First-principles data

Tl₃NpSn₂Te₆ [C2/m, monoclinic], 119Sn Mössbauer spectrum
functional: r2SCAN+rVV10
isomer shift against CaSnO3 or SnO2 (Sn): 3.24 mm/s
quadrupole splitting (Sn): 0.13 mm/s
field gradient Vzz (Sn): -1.49 ×10²¹ V/m²
field gradient's asymmetry (Sn): 0.39

Tl₂ZnSnTe₄ [I4̄2m, tetragonal], 119Sn Mössbauer spectrum
functional: r2SCAN+rVV10
isomer shift against CaSnO3 or SnO2 (Sn): 1.91 mm/s
quadrupole splitting (Sn): 0.03 mm/s
field gradient Vzz (Sn): -0.31 ×10²¹ V/m²
field gradient's asymmetry (Sn): 0.00

Ba₂SnSbO₆ [Fm3̄m, cubic], 119Sn Mössbauer spectrum
functional: r2SCAN meta-GGA
isomer shift against CaSnO3 or SnO2 (Sn): 0.98 mm/s
quadrupole splitting (Sn): 0.00 mm/s

ZrVSn [I4/mmm], 119Sn Mössbauer spectrum
functional: r2SCAN meta-GGA
isomer shift against CaSnO3 or SnO2 (Sn): 1.66 mm/s
quadrupole splitting (Sn): 0.01 mm/s
field gradient Vzz (Sn): -0.167 ×10²¹ V/m²
field gradient's asymmetry (Sn): 0.00